| Compound | Symmetry | System | Functional | Remark | Result |
|---|---|---|---|---|---|
| wurtzite MgTe | P63mc | - | r2SCAN+rVV10 | - | one-dimensional r.m.s. amplitude of vibration of magnesium atoms at 298 K 0.143 angstrom; one-dimensional r.m.s. amplitude of vibration of tellurium atoms at 298 K 0.131 angstrom |
| Ba2AlSbSe5 | Cmc2_1, orthorhombic | calculated at 300 K | r2SCAN+rVV10 | - | median speed of heat-carrying phonons along the highest-κ direction 1.4 km/s; median τ of heat-carrying phonons along the κ_max direction 4.1 ps |
| CaRhIn4 | Pmma | - | r2SCAN+SOC | The undoped crystal's own electrons and holes change the coefficient by 10 μV/K or more up to 10²¹ per cm³ at 300 K, up to 10²¹ at 600 K and up to 10²¹ at 900 K, and the second set's often at heavier doping and lower temperature too. Those values, of which some even have their sign reversed, hang on the overlap, and on giving electrons and holes the same relaxation time. HSE06 gives these bands no gap | intrinsic electron or hole concentration at room temperature 3.5e+21 per cm³; intrinsic electron or hole concentration at 600 K 3.5e+21 per cm³; intrinsic electron or hole concentration at 900 K 3.5e+21 per cm³ |
| SrLuCuSe3 | Cmcm, orthorhombic | - | r²SCAN | - | electronic dielectric constant 6.74; ionic dielectric constant 8.61; real part of the refractive index 2.60; Δn 0.174; reflectance in the transparent region below the gap 0.197; electronic dipole polarizability 22.4 Å³ per formula unit |
| AsTeSe2 | P1, triclinic | p-type conduction | HSE06+SOC | - | thermoelectric power at 600 K and a carrier density of 1e+18 cm⁻³ 602 μV/K; thermoelectric power at 600 K and a carrier density of 1e+19 cm⁻³ 404 μV/K; thermoelectric power at 600 K and a carrier density of 1e+20 cm⁻³ 215 μV/K; thermoelectric power at 600 K and a carrier density of 1e+21 cm⁻³ 66 μV/K |
| Li4SeO5 | C2/c | at 300 K | r²SCAN | - | a-axis lattice thermal conductivity 11 W/(m K); lattice thermal conductivity along the b axis 6.3 W/(m K); c-axis phonon thermal conductivity k_ph 7.8 W/(m K) |
| SrMgGe | Pnma | at 600 K | r²SCAN | - | single-grain lattice thermal conductivity κ_l (a axis, 100 nm grain) 1.3 W/(m K); lattice thermal conductivity along the b axis within a single 100 nm grain 1.6 W/(m K); single-grain lattice thermal conductivity κ_l (c axis, 100 nm grain) 1.2 W/(m K) |
| Ca2NiCoSi4O12 | C2, monoclinic | calculated at 300 K | r2SCAN+U | - | force from third-order IFCs as % of that from second-order IFCs at classical thermal displacements 14; Γ_4ph as a percentage of Γ_total for heat-carrying phonons 7; coherences' conductivity κ_C as a percentage of total lattice thermal conductivity 8 |